Simulation summary

Nb6MnAl (Pm-3, no. 200)
functional: r²SCAN
nearest neighbours (Nb–Nb): 2.54 Å
nearest neighbours (Nb–Mn): 2.88 Å
nearest neighbours (Nb–Al): 2.90 Å

PtSnTe4 (P2/m, no. 10)
functional: r2SCAN+rVV10
nearest neighbours (Pt–Te): 2.71 Å
nearest neighbours (Sn–Te): 2.91 Å

Ce2SnAt2 (R-3m)
functional: r2SCAN+rVV10
nearest neighbours (Ce–Sn): 3.19 Å
nearest neighbours (Ce–At): 3.37 Å

Dy3CuSnSe7 (P63, no. 173)
functional: r²SCAN
nearest neighbours (Cu–Se): 2.33 Å
nearest neighbours (Sn–Se): 2.53 Å
nearest neighbours (Dy–Se): 2.84 Å

CoGaSe3 (Pnma, no. 62)
functional: r²SCAN
nearest neighbours (Ga–Se): 2.38 Å
nearest neighbours (Co–Se): 2.40 Å

Hf3Co8Ga (R3m, no. 160)
functional: r²SCAN
nearest neighbours (Co–Co): 2.40 Å
nearest neighbours (Co–Ga): 2.75 Å
nearest neighbours (Hf–Co): 2.75 Å

Ni6Cu5Ge (Immm, no. 71)
functional: r²SCAN
nearest neighbours (Ni–Cu): 2.41 Å
nearest neighbours (Ni–Ge): 2.42 Å

CrTa2O6 (P-1, no. 2)
functional: r2SCAN+U
nearest neighbours (Ta–O): 1.95 Å
nearest neighbours (Cr–O): 2.04 Å

CaNiGeSi2 (I4mm, no. 107)
functional: r²SCAN
nearest neighbours (Ni–Si): 2.27 Å
nearest neighbours (Ni–Ge): 2.34 Å
nearest neighbours (Ca–Ge): 3.02 Å

Y2Pd6P (Fm-3m)
functional: r²SCAN
nearest neighbours (Pd–P): 2.29 Å
nearest neighbours (Y–Pd): 3.04 Å

Y2Ag3SnS6 (C2/m, no. 12)
functional: r²SCAN
nearest neighbours (Ag–S): 2.71 Å
nearest neighbours (Sn–S): 2.73 Å
nearest neighbours (Y–S): 2.73 Å

LuRhIn (Pnma, no. 62)
functional: r²SCAN
nearest neighbours (Rh–In): 2.70 Å
nearest neighbours (Lu–Rh): 2.88 Å

LaPt2Al4 (Pnma, no. 62)
functional: r²SCAN
nearest neighbours (Pt–Al): 2.45 Å
nearest neighbours (La–Al): 3.29 Å

NaLi2In6 (Immm, no. 71)
functional: r²SCAN
nearest neighbours (In–In): 2.86 Å
nearest neighbours (Li–In): 3.00 Å
nearest neighbours (Na–In): 3.30 Å

Na3SmDy2Se6 (C2/m, no. 12)
functional: r2SCAN+rVV10
nearest neighbours (Dy–Se): 2.86 Å
nearest neighbours (Sm–Se): 2.91 Å
nearest neighbours (Na–Se): 2.97 Å

LiInSnCl6 (P-31c, no. 163)
functional: r2SCAN+rVV10
nearest neighbours (In–Cl): 2.53 Å
nearest neighbours (Li–Cl): 2.54 Å
nearest neighbours (Sn–Cl): 2.84 Å

Mn3Ni12Ga (P4/mmm, no. 123)
functional: r²SCAN
nearest neighbours (Ni–Ga): 2.49 Å
nearest neighbours (Ni–Ni): 2.49 Å
nearest neighbours (Mn–Ni): 2.51 Å

Pb2PtO4 (Pbam, no. 55)
functional: r²SCAN
nearest neighbours (Pt–O): 2.02 Å
nearest neighbours (Pb–O): 2.20 Å

Rb5GdCr4O16 (P2/m, no. 10)
functional: r²SCAN
nearest neighbours (Cr–O): 1.60 Å
nearest neighbours (Gd–O): 2.31 Å
nearest neighbours (Rb–O): 2.72 Å

Rb3TeO4F (P-43m, no. 215)
functional: r²SCAN
nearest neighbours (Te–O): 1.82 Å
nearest neighbours (Rb–O): 2.88 Å
nearest neighbours (Rb–F): 2.95 Å

La5Ir2Au (I4/mcm, no. 140)
functional: r²SCAN
nearest neighbours (La–Ir): 2.94 Å
nearest neighbours (La–Au): 3.40 Å

TiRh3Ge2 (P63/mmc, no. 194)
functional: r²SCAN
nearest neighbours (Rh–Ge): 2.45 Å
nearest neighbours (Ti–Rh): 2.78 Å

Ti5NbGa3 (P63/mcm, no. 193)
functional: r²SCAN
nearest neighbours (Ti–Ga): 2.61 Å
nearest neighbours (Nb–Nb): 2.72 Å
nearest neighbours (Ti–Ti): 2.72 Å

K2MgV2O7 (P42/mnm, no. 136)
functional: r²SCAN
nearest neighbours (V–O): 1.65 Å
nearest neighbours (Mg–O): 1.96 Å
nearest neighbours (K–O): 2.66 Å